Calculated properties

[DFT (r2SCAN)] amorphous In-Ga oxide (In:Ga = 1:2), Ga atom (bonded to 4 O; 2.85 Å from the defect) at an O vacancy holding two H (charge +2; as one H on metal and a hydroxyl; the missing O was bonded to 2 Ga; nearest metals Ga at 1.8 Å, Ga at 2.0 Å, Ga at 2.7 Å, In at 3.3 Å and In at 3.5 Å) (remark: not checked against measurements; a learned potential made the glass; without the cell's charged background, about 0.2 eV higher per unit of positive charge; with the core hole its sign may differ): initial-state Ga 1s binding-energy shift (relative to its element's mean in the defect-free film) = 0.63 eV, initial-state Ga 1s binding-energy shift (relative to the same atom without the defect) = 0.49 eV